First-principles data

According to r2SCAN, a (001) slab of B-tantalum(V) oxide (8.1 Å film) has an ionization potential (IP) of 8.67 eV.

According to r2SCAN, monoclinic Mg4As2BrCl in No. 10 has a computed bandgap of 1.19 eV.

At the PET-OMat-S (machine-learned potential) level, tetragonal Na4Zn3HgAs4 in No. 121 shows a transverse sound velocity vt of the polycrystalline aggregate of 1.819 km/s and a θD from elastic constants of 216.1 K.

According to PBEsol, a (110) slab of tetragonal Pb3Se2Te in No. 139 (6.2 Å film) has an average nearest-neighbour interatomic distance of 2.884 Å, a slab thickness between the outermost nuclei of 3.438 Å and a minimum distance between any two atoms of 2.806 Å.

According to MACE-MPA-0 (machine-learned potential), a (010) slab of orthorhombic TiIrSi2 in No. 26 (9.3 Å film) has a surface formation energy of 1.58 J/m2.

At the rev-vdW-DF2 level, a neutral Te vacancy (site 3 of 4) in trigonal WMoTe4 in No. 164 (36-atom cell, from the pure elements) shows a ΔEf of 2.79 eV.

At the PBE level, monoclinic Si3C2Ge in No. 4 shows a computed max. energy gap near EF of 0.325 eV and a computed HOMO-LUMO energy gap ΔEHL of 0.325 eV.

According to PBEsol, a neutral Ti vacancy (site 1 of 2) in orthorhombic HfTi3O8 in No. 21 (36-atom cell) has an avg. 1NN radial relaxation around the defect (+ outward, − inward) of 0.225 Å and a greatest distance moved by any host atom of 0.581 Å.

According to PBE, a Zn dopant on a Li site in rhombohedral LiSr3SbO6 in No. 167 (1 in 4) has a cell parameter a of 9.929 Å, a c-axis length of 11.38 Å, a mean dopant–neighbour distance over the 6 closest atoms of 2.284 Å and a change in cell volume per atom of 1.588 %.

At the PBEsol level, monoclinic Si3Ge3N8 in No. 6 shows an energy relative to the composition-weighted average of Si3N4 and Ge3N4 in their P63/m forms of 12.80 meV per atom.

According to PBE, Zr substituting for Ta (next to 10 Al and 2 Ta) in Ta3Al5 in Pmmm (under +1.2% of biaxial strain in the (010) plane, 16.7% Zr) has a cell parameter a of 3.909 Å, a b-axis length of 4.086 Å, a c-axis length of 8.397 Å, a mean dopant–neighbour distance over the 12 closest atoms of 2.902 Å and a change in cell volume per atom of 1.203 %.

At the HSE06 level, a (100) slab of orthorhombic Sn2SSe in No. 31 (4.1 Å film) shows an ionization potential (IP) of 5.34 eV.

At the r2SCAN level, a neutral Zr-on-Nb antisite in hexagonal ZrTaNb2N4 in No. 187 (32-atom cell) shows an avg. 1NN radial relaxation around the defect (+ outward, − inward) of 0.038 Å and a greatest distance moved by any host atom of 0.042 Å.

According to PBE, a (100) slab of orthorhombic Pt2GeSi in No. 31 (3.7 Å film) has a surface formation energy of 0.85 J/m2.

According to vdW-DF, a (11-20) slab of hexagonal NiHI in No. 194 (4.4 Å film) has a WF of 5.01 eV.

According to PBE+D3(BJ), a (110) film of InAs (about 9 Å thick, with N for the outermost As) has a CBM depth below vacuum of 4.63 eV.

At the rigid-ion Morse (force field) level, the (100) surface of ZrO2 in P42/nmc (9.0 Å film) (remark: doubtful) shows a surface formation energy of 2.47 J/m2. In the lab, ZrO2 (tetragonal, P42/nmc) shows a mean surface energy of 0.9 J/m² (powder, nanostructure, surface enthalpy, nanocrystalline, area from XRD crystallite size, oxide melt solution calorimetry).

According to PBEsol, a (11-20) slab of trigonal SnSi3C4 in No. 156 (6.4 Å film) has a computed lowest direct band-gap energy E_dir of 0.959 eV.

At the LDA level, a (111) slab of vacancy-ordered double perovskite rubidium hexaiodoplatinate(IV) (12.9 Å film) (remark: doubtful: it includes the strain energy of another functional's geometry) shows a surface formation energy of 0.13 J/m2.

According to SevenNet-0+D3(BJ) (machine-learned potential), monoclinic HfSnS2Se2 in No. 10 has a bulk modulus B0 of 34 GPa.

At the PW91 level, Bi substituting for Ge (site 5 of 6) in SiGe in P3m1 (1 in 18) (remark: doubtful: it includes the strain energy of another functional's geometry) shows a ΔE_sub of 1.53 eV.

According to PBEsol, Ge substituting for P in Ag5PS4Cl2 in Amm2 (1 in 4) has a cell parameter a of 7.369 Å, a b-axis length of 11.08 Å, a c-axis length of 6.075 Å, a mean dopant–neighbour distance over the 4 closest atoms of 2.232 Å and a change in cell volume per atom of 0.675 %.

According to rev-vdW-DF2, a sheet of monoclinic Fe2VSe4 in No. 12 (1 layer) has an average nearest-neighbour interatomic distance of 2.457 Å, a geometric thickness (center to center of the outermost atoms) of 3.309 Å, a cell parameter a of 3.300 Å and a b-axis length of 12.58 Å.

At the RPBE level, a (111) slab of body-centered cubic elemental thallium (9.2 Å film) shows a computed bandgap of 0.00 eV. Experimentally, bulk Tl (P63/mmc) has a band gap of 0 eV (a metal, no gap).

According to PBEsol, a B dopant on a Si site (site 1 of 2) in 4H-carborundum (1 in 16) has a cell parameter a of 3.059 Å, a c-axis length of 10.01 Å, a mean dopant–neighbour distance over the 4 closest atoms of 1.756 Å and a change in cell volume per atom of -2.042 %.

According to PET-OMat-S (machine-learned potential), tetragonal RuIr in No. 123 has a formation energy per atom of -0.02 eV per atom.

According to HSE06, the (11-20) surface of GaAl3P3As in R3m (3.9 Å film) has a computed bandgap of 2.80 eV.

At the PBEsol level, a (10-10) slab of breithauptite (nickel monoantimonide) (6.8 Å film) shows an average nearest-neighbour interatomic distance of 2.505 Å, a slab thickness between the outermost nuclei of 5.454 Å and a minimum distance between any two atoms of 2.464 Å.

At the PET-OMAD-S (machine-learned potential) level, the (110) surface of Ba2Te3 in I41md (7.0 Å film) shows a surface formation energy of 0.38 J/m2.

At the PBEsol level, TiSnO4 in P63mc shows a formation energy per atom of -2.18 eV per atom.

At the PBEsol level, rhombohedral ZrTiC in No. 160 shows a cell parameter a of 3.185 Å, a c-axis length of 15.09 Å, a volumetric mass density of 5.678 g/cc, an average nearest-neighbour interatomic distance of 2.167 Å and a minimum distance between any two atoms of 2.106 Å.

At the PBE level, a (100) slab of orthorhombic In3Ga2PAs4 in No. 44 (6.3 Å film) shows an average nearest-neighbour interatomic distance of 2.550 Å, a slab thickness between the outermost nuclei of 4.884 Å and a minimum distance between any two atoms of 2.388 Å.